Simulation summary

We ran r2SCAN+rVV10 on monoclinic Pb2SrCs2Se4 in C2/m, No. 12 ((001) biaxial strain, ε = -1.5%) and found that its calculated band gap is 1.4 eV.
We ran DFT-HSE06 on tetragonal GaNi6Hf in P4/mmm, No. 123 and found that its calculated band gap is 0.0 eV.